DFT-HSE06 predicts that the point defect Mn_B in cubic BN (F-43m) (μ_tot(q = +2) = 2 μB, μ_tot(q = +1) = 1 μB) (remark: such values missed their lab check) has a Franck–Condon shift dFC in charge state +2, from the geometry of charge state +1 of 0.34 eV, a Huang-Rhys parameter for charge state +2, from the relaxed geometry of charge state +1 of 2.8, an effective vibrational energy ħΩ of the charge +2 state along the +2/+1 configuration coordinate of 102 meV, a Franck–Condon shift dFC in charge state +1, from the geometry of charge state +2 of 0.36 eV, a Huang-Rhys parameter for charge state +1, from the relaxed geometry of charge state +2 of 2.8 and an effective vibrational energy ħΩ of the charge +1 state along the +2/+1 configuration coordinate of 110 meV.
DFT-r2SCAN gives an O atom (bonded to 2 In and 2 Zn; 2.64 Å from the defect) at an O vacancy with one H 3.6 Å away (charge -1; as H on metal; the missing O was bonded to 1 In and 3 Zn; the metals nearest to the vacant site are In at 2.0 Å, Zn at 2.1 Å, In at 2.4 Å, In at 2.6 Å and Zn at 3.1 Å) in amorphous indium-zinc oxide (1:1 In:Zn) (remark: such values missed their lab check; a learned potential made the glass; it may ionize in a larger cell; metals trap two of the electrons, and in HSE06 such forms are almost never as stable as charge +1) a C_Q(¹⁷O) of -1.26 MHz and an EFG asymmetry parameter η of 0.67.
HSE06 (partly with r2SCAN force constants) + T-matrix and Boltzmann transport gives the point defect Ag_Zn in rhombohedral ZnInGaO4 (R3m) (ordered structure, charge state +1, phonon-carrier scattering neglected, directionally averaged) (remark: the same calculation in r2SCAN missed its lab check on dopants that give free carriers; the defect's scattering is probably a little low; the real, disordered material conducts heat much less well) a lattice thermal conductivity κL (300 K, 1e17 defects/cm³) of 24.6 W/m·K, a phononic thermal conductivity at 300 K with 1 × 10¹⁸ defects per cubic centimeter of 24.4 W/m·K, a κph (T = 300 K, n_def = 1 × 10¹⁹ cm⁻³) of 23.1 W/m·K, a phonon thermal conductivity at 300 K and a defect density of 1 × 10²⁰ cm⁻³ of 18.2 W/m·K and a kL (300 K, defect conc. 1e21 cm⁻³) of 10.3 W/m·K.
HSE06 + a hydrogenic model with r2SCAN's band mass gives the point defect Mg_Ga in cubic ordered Ga0.25Al0.75P (P-43m) (atomically ordered alloy) (remark: not checked against measurements) a (0/1-) defect level above the top of the valence band of 0.12 eV and a (0/1-) defect level below the bottom of the conduction band of 2.19 eV.
r2SCAN+rVV10 gives a Cl atom (bonded to Al of the surface) of the adsorbed product of the step BCl3 → BCl2* + Cl* on uncovered (111) face of aluminum (adsorbed at a surface density of 0.91 × 10¹⁴ per cm²) (remark: the product may have lower forms) an adsorbate–substrate bond distance d(Cl–Al) of 2.19 Å and a vertical position with respect to the top non-H surface atom prior to adsorption of 2.5 Å.
r2SCAN ΔSCF on HSE06 geometries gives a Si atom (bonded to 1 H at 1.48 Å and 3 Si at 2.32 to 2.35 Å; bonded to the added H; 4.7 Å into the Si0.75Ge0.25 from the Si0.75Ge0.25/SiO2 interface at the channel's upper face) at N on Si's site with added H (charge 0; 3.2 Å into the Si0.75Ge0.25 from the Si0.75Ge0.25/SiO2 interface at the channel's upper face) in a stack of HfO2/SiO2/Si0.75Ge0.25(001) (channel strained to Si) (remark: atoms' shifts narrowly missed their lab check; one small model of the interface; the alloy is an ordered stand-in; the frozen core made Si's shifts 12% too large in test molecules) a shift in the silicon 2p core-electron binding energy from its mean inside the pristine Si0.75Ge0.25 of -0.15 eV.
rev-vdW-DF2//r2SCAN+rVV10 gives the etch step (*O)2Si(OH)2 + H2O(g) → (*O)Si(OH)3 + *OH (H2O breaking the Si-O back bond; once the site has reacted with 1 H2O) on amorphous Si2N2O surface with 1.7 NH2/nm², 3.4 OH/nm² and 3.4 NH/nm² (at the silicon atom originally bound to oxygen at 1.60, 1.63, 1.63 and 1.63 Å, with the 1.60 Å bond being cleaved, 1.18 nm² slab model) (remark: not checked against measurements; one patch of a glass that a learned potential made; one site of one small amorphous model; the surface is metastable, as it has a lower form) a pre-reaction adsorption energy (negative = favorable) of -0.77 eV and a ΔE_rxn (separated reactants → product, best site found) of -1.06 eV.
DFT-HSE06 predicts that the As_N–B_Ga complex in wurtzite GaN (charge +1, spin 1/2, about Cs symmetry, nucleus: N with 1 B at 1.57 Å and 3 Ga at 2.01 to 2.06 Å, 2.87 Å from the atom with the most spin, mean of 3 alike) has a ¹⁴N principal hyperfine coupling constant (smallest in magnitude) of 7.00 MHz, a nitrogen-14 hyperfine interaction tensor eigenvalue with the middle absolute value of 7.14 MHz, an A(¹⁴N) principal value (largest in magnitude) of 20.9 MHz and a core polarisation term of the ¹⁴N isotropic HFCC of -4.61 MHz.
r2SCAN with half a core hole gives an O atom (neighbours Ga at 1.82 Å (which has 5 O), In at 2.10 Å (5 O), In at 2.21 Å (5 O)) in amorphous indium-gallium oxide (1:2 In:Ga) (defect-free, melt-quenched sample 8, broadened by 1 eV, energy scale aligned to the experimental peak of ZnO) (remark: such values missed their lab check; a learned potential made the glass) an oxygen K-edge XAS onset (0.25 Mb cross-section threshold) of 532.13 eV, an O K-edge absorption centroid position in the 528–548 eV window of 538.49 eV, a photon energy of the 1st of 4 absorption maxima at the oxygen K edge of 533.9 eV, an energy of the 2nd of 4 peaks in the O K-edge XANES of 536.2 eV, an E_peak (O K-edge absorption, peak 3 of 4) of 538.4 eV and an E_peak (O K-edge XAS, peak 4 of 4) of 545.4 eV.
r2SCAN ΔSCF on r2SCAN+rVV10 geometries predicts that a C atom (in C2H6N; bonded to 3 H and N; C-N 1.40 Å) of reacted SiH(NMe2)3 (split into C4H12N2Si (on Ga and O), H (on Ga) and C2H6N (on Ga)) on pristine β-Ga2O3(010) (adsorbed at a surface density of 0.73 × 10¹⁴ per cm²) (remark: not checked against measurements; the surface is metastable, as it has a lower form; other products may be lower) has an EB(C 1s) − EB(C 1s, C bonded to 3 H and N in gas-phase SiH(NMe2)3) of 0.16 eV, a C 1s core-electron binding-energy shift excluding final-state relaxation, relative to C coordinated by 3 H and N in gas-phase SiH(NMe₂)₃ of 1.71 eV and a ΔBE_FS(C 1s) vs. C bonded to 3 H and N in gas-phase HSi(NMe2)3 of -1.55 eV.
DFT-PBEsol gives the In_Co–V_Co complex in hcp Co (lowest-energy state along the hop path) a local magnetic moment on the solute atom of -0.1 μB and a total magnetization change on defect formation of -4.4 μB.
rev-vdW-DF2 predicts that a 5-atom Rh cluster on α-cristobalite SiO2(101) with 4.9 NH2 per nm² (lowest form found, unreacted with the surface) (remark: the same calculation in r2SCAN+rVV10 missed its lab check; may include a change of the surface itself; rests on an intact structure that is metastable against reacting with the surface; the surface is metastable, as it has a lower form) has a reaction energy for cluster(N) → cluster(N−1) + isolated adatom, all adsorbed of 1.77 eV.
DD-PBE0 on HSE06 geometries gives the point defect Ru_Ti in rutile (TiO2) (charge -1, spin 1/2, about D2h symmetry, nucleus: Ru with 6 O at 2.00 to 2.05 Å, part of the defect and with the most spin) a ∫(ρ↑ − ρ↓) dV over the atom's Voronoi cell of 0.798 electrons.
r2SCAN+rVV10//rev-vdW-DF2 gives the reaction AlH2(Cp)* → AlH2* + (Cp)* on Al-terminated D023-ZrAl3(110) (remark: the same calculation in rev-vdW-DF2 missed its lab check) an Ea from the adsorbed reactant of 0.63 eV and an apparent activation barrier, referenced to the gas-phase reactant of -2.04 eV.
PW6B95-D3(BJ)//ωB97X-D3(BJ) gives the gas-phase adduct of VCl4 with SiH3N(CH3)2 preceding ligand exchange to V(N(CH3)2)Cl3 and SiH3Cl (total electron spin 1/2) (remark: not checked against measurements) an enthalpy change from the free reactants at 298 K of -50.0 kJ/mol.
r2SCAN on HSE06 geometries gives the Pt_Si–Se_Si complex in diamond cubic Si (charge +1, spin 1/2, about C1 symmetry, nucleus: Si with 4 Si at 2.35 to 2.36 Å, 3.87 Å from the atom with the most spin) (remark: sensitive to the k-mesh) a ∫(ρ↑ − ρ↓) dV over the atom's Voronoi cell of 0.044 electrons.
harmonic transition-state theory on optB88-vdW//rev-vdW-DF2 gives the reaction H2O* → OH* + H* on Ir(211) precovered with 9.1 O per nm² (1.09 nm² cell) (remark: the same calculation in rev-vdW-DF2 missed its lab check on clean surfaces' barriers; the layer rearranges into a lower form than its reference; the layer rearranges into a higher form than its reference, and a lower one may exist; the layer has a lower arrangement that the search missed; the search may have missed a lower arrangement of the layer) a log10 of the reverse rate constant in s⁻¹ at 300 °C, per site at unit coverages of 8.4.
ωB97M-V/SMD//B3LYP-D4 gives INT2 for Si–O cleavage by H3PO4 in the SiO2 cluster model SiF3-OSiH3 in aqueous solution (6 further explicit waters, etchant at 1 mol/L, associative path; at this point: adduct) a Si-O Wiberg bond order (bond to the leaving group) of 0.54, a net atomic charge of the silicon centre from intrinsic atomic orbitals of 1.93 e and a q_IAO(leaving O) of -1.00 e.
r2SCAN ΔSCF on r2SCAN+rVV10 geometries gives a C atom (in C2H6N; bonded to 3 H and N; one of 2 alike) of the adsorbed product of the step SiMe3(NMe2) → SiMe3* + NMe2* on bare Re(0001) (coverage 0.95 per nm²) (remark: not checked against measurements; the product may have lower forms) a core-level C 1s binding-energy shift (relative to C bonded to 3 H and N in gaseous SiMe3(NMe2), after adding the adsorbate-free surface's work function) of -0.88 eV, an initial-state term of the carbon 1s core-level shift (CLS) after adding the adsorbate-free surface's work function, taking carbon bonded to 3 H and N in an isolated (CH₃)₃SiN(CH₃)₂ molecule as zero of 1.77 eV and a C 1s XPS shift, final-state part (ref. C bonded to 3 H and 1 N in SiMe3(NMe2) gas, Φ of adsorbate-free surface added) of -2.65 eV.
r2SCAN molecular dynamics gives the recoil ejection of N from the surface of initially adsorbate-free Ru(0001) slab with N added at an areal density of 1.3 nm⁻² (single trajectory, topmost N bonded to 3 Ru atoms of the slab and given 6.583 eV of kinetic energy along the outward normal, 0.76 nm² supercell, T = 0 K) a sphere-integrated magnetic moment on the N after 5.9 fs of 0.00 μB, a sphere-integrated magnetic moment on the N after 13.69 fs of 1.02 μB, a sphere-integrated magnetic moment on the N after 26.27 fs of 1.64 μB, a sphere-integrated magnetic moment on the N after 42.99 fs of 1.81 μB and a sphere-integrated magnetic moment on the N after 65.45 fs of 1.89 μB.
DFT-r2SCAN gives the C_Al–V_O complex in α-Al2O3 (R-3c) (spin magnetic moments of 1 and 0 μB in charge states -2 and -3, respectively, metastable in charge state -2) (remark: it has rearranged away from the named sites; the same atoms are lower as another defect; one charge is never the lowest (negative U); a lower electronic state was found; this method missed its lab check) a (2-/3-) defect level above the top of the valence band of 1.96 eV and a (2-/3-) defect level below the bottom of the conduction band of 5.19 eV.
DFT-HSE06 predicts that the La_Zr–V_O complex in zircon-type ZrSiO4 (charge 0, spin 1/2, about Cs symmetry, nucleus: O with 1 Si at 1.61 Å, 1 Zr at 2.18 Å and 1 La at 2.31 Å, 5.7 Å from the atom with the most spin) (remark: this charge is never the stable one) has a Np↑ − Np↓ in the atom's PAW sphere of 0.003 electrons.
optB88-vdW//rev-vdW-DF2 predicts that the surface reaction SiH2I2(ads) → SiHI2(ads) + H(ads) on Ni/Si-terminated NiSi(111) initially covered with 5.2 I adatoms per nm² (surface cell area 1.16 nm²) (remark: not checked against measurements; it may split as it lands; the layer rearranges into a higher form than its reference, and a lower one may exist; an adsorbed state may be short-lived) has a surface reaction energy ΔE, each adsorbate in its own cell of 0.27 eV.
rev-vdW-DF2 predicts that adsorbed AlH3(N(CH3)3) on Ni2Al3(10-11) with Al termination has a ΔZPVE on adsorption of 0.08 eV, a total net Bader charge summed over the adsorbate atoms of -0.78 e, a work function shift on adsorption at 1 adsorbate per 1.21 nm² of -1.24 eV and a top harmonic vibrational frequency of the adsorbed species of 3045 cm-1.
TASK predicts that O interstitial near the amorphous HfO2/amorphous InGa3Zn2O8 interface (0.1 Å past interface 2 into the amorphous HfO2, for q = +2 bound to 1 In + 2 O, for q = -2 bound to 2 Ga + 1 In + 1 Zn) (remark: one site in one model; a metastable level in HSE06; the glass itself may hold the carrier; the defect moves or rebonds away from this site; the same calculation in HSE06 missed its lab check) has an ε(0/-1) − E_VBM, a-InGa3Zn2O8 of 2.02 eV and an ε(-1/-2) − E_VBM, a-InGa3Zn2O8 of 0.83 eV.
binary-encounter-Bethe (BEB) theory on Hartree-Fock orbitals with an ωB97M-V threshold predicts that gaseous Ni(OAc)2 (name: bis(acetato)nickel) (remark: not checked against measurements; a ground state's spin is unsure) has a k_ion (Maxwellian electrons, kBT = 2 eV) of 1.1e-16 m³/s, a k_ion (Maxwellian electrons, kBT = 3 eV) of 1.3e-15 m³/s and a k_ion (Maxwellian electrons, kBT = 5 eV) of 1.2e-14 m³/s.
LC-ωPBE-D3(BJ)/SMD//B3LYP-D4 gives the aqueous cleavage of the Si-O bond of Si(OH)2F-OH by HF2⁻ with NH4⁺ (3 further explicit waters, etchant at 1 mol/L, its parts already together, associative path) (remark: this method missed its lab check) a Δ‡G at 25 °C (greatest increase from the reactants or any preceding local minimum) of 35.1 kJ/mol and a decadic logarithm of the Eyring–Polanyi rate per bond in s⁻¹ at 25 °C with the pre-formed etchant complex at 1 mol dm⁻³ of 6.6.
CCSD(T)//ωB97X-D3(BJ) gives the gas-phase ion-pair formation e⁻ + CrCp(OH) → Cr(OH)⁺ + Cp⁻ + e⁻ (remark: not checked against measurements) a thermodynamic threshold energy at 0 K of 9.31 eV.
RPBE//rev-vdW-DF2 gives CH4(ads) on (Al,Sc)-terminated Al3Sc(111) with CH3(ads) already present at 8.6 nm⁻² (surface cell area 1.16 nm²) (remark: the same calculation in rev-vdW-DF2 missed its lab check on clean surfaces) an adsorption energy (negative values indicate binding) of 0.11 eV and a coverage-induced change in adsorption energy from the clean surface (positive if weaker) of 0.01 eV.
r2SCAN on r2SCAN+rVV10 geometries predicts that an isolated slab with 6 metal-atom layers built from bulk P21/c Hf0.5Zr0.5O2 in the (001) orientation (Hf and Zr alternating by plane, 2×1 in-plane cell, bare surfaces, substitutional Y on Hf (2) and O vacancies (1) per 53 Å² cell, dopants in the subsurface cation layer at the face with the lower undoped vacuum level) (remark: the same calculation in r2SCAN+rVV10 missed its lab check) has an E_seg(Y) relative to the slab's central layers (negative means segregation is preferred) of -0.073 eV per Y.
ωB97X-D3(BJ) predicts that the encounter complex of WBr5 and SiHCl preceding the gas-phase insertion that yields W(SiHBrCl)Br4 (total electron spin 1/2) has an entropy difference ΔS vs. free reactants (298 K, 1 bar) of -174.5 J/(mol K), a W–H bond length (additional bond between the reactants) of 1.83 Å, a Mayer bond order of the additional W–H bond between the two reactants of 0.48, a total Hirshfeld charge of the reactant 1 fragment of 0.02 e and a sum of atomic spin populations over the first reactant of 1.01.
DFT-PBEsol gives Ni segregated to the Σ17 (530)[001] symmetrical tilt grain boundary in body-centered cubic Mo (1.15 solute atoms/nm²) (remark: the same calculation in r2SCAN missed its lab check) a min. E_seg, E(most stable segregation site) − E(most stable site in bulk Mo) of -1.16 eV.